Computed values

ScBr3, atomically thin sheet by HSE06 hybrid DFT -> calculated largest eigenvalue gap in the neighborhood of the Fermi level 4.463 eV, calculated HOMO-LUMO energy gap ΔEHL 4.463 eV
NbS (P3m1), Mo_Nb, 1 in 18 by DFT (PBEsol) -> substitution energy E_sub 1.32 eV
Fe2Ni5 (R-3m) by MACE-MPA-0 (machine-learned potential) -> cell volume per atom 11.2 A^3/atom
Ca2PbBr6 (P-31m) by PET-OMat-S+D3(BJ) (machine-learned potential) -> E_f -1.94 eV atom⁻¹
CaPdMnGe2 (I-4m2) by PBEsol+SOC -> net magnetization 0.64 μ_B/atom
Zr2Nb3Fe (R-3m) by r2SCAN meta-GGA -> cell volume per atom 18.5 A^3/atom
ilmenite-type MgSnO3 by r2SCAN meta-GGA -> calculated density 5.623 g/cc, mean nearest-neighbor separation 2.040 angstrom, a 5.266 angstrom, cell length c 14.09 angstrom, mean nearest-neighbour (NN) distance of magnesium for a coordination number of 6 2.122 angstrom; vs experiment: a = 5.234 Å (rhombohedral)
CdCN2 (R-3m), (11-20) surface plane, 12.3 Å film by HSE06 hybrid DFT -> calculated direct gap Eg,dir 3.355 eV
Zr2Cu2GeSiAs2 (P-4m2), neutral V_Zr, 32-atom cell, from the pure elements by AM05 (remark: doubtful: it includes the strain energy of another functional's geometry) -> ΔEf 4.32 eV
La2AuZnSi2 (P-6m2) by PET-OMAD-S (machine-learned potential) -> stiffness matrix element C44 48.35 GPa, Poisson's ratio (Hill) 0.280, polycrystalline longitudinal elastic wave velocity vl 4.374 km/s, aggregate shear-wave velocity VS 2.419 km/s, Debye temperature from elastic constants 285.7 K
YB (Cmcm), (100) surface, 8.8 Å film by r2SCAN+D3(BJ) -> E_vac − EF 3.77 eV
Pd4Au5 (Immm) by PET-OMat-S (machine-learned potential) -> shear modulus (VRH average) 30.86 GPa, Young's modulus (Voigt–Reuss–Hill average) 86.65 GPa, Poisson's ratio (Hill) 0.404, polycrystalline longitudinal elastic wave velocity vl 3.504 km/s, aggregate shear-wave velocity VS 1.408 km/s, Debye temperature from elastic constants 185.7 K
SrHfIr2Al (I-4m2), Ta_Hf, 1 in 5 by r2SCAN meta-GGA -> D(E) averaged from about 0.4 eV below to about 0.4 eV above EF 0.510 states/eV per atom
Mg2PbS3, (11-20)-cut slab, about 8 Å thick (on the ordered crystal's own axes), with Hg for the outermost Pb by HSE03 -> electron affinity χ 4.84 eV
Ba2CuZn (Amm2), (010) surface plane, 14.0 Å film by r2SCAN meta-GGA -> calculated VBM–CBM gap 0.00 eV
Mg3Y2Cu (R-3m), neutral Mg_Cu, 24-atom cell, from the pure elements by r2SCAN meta-GGA -> ΔEf -0.14 eV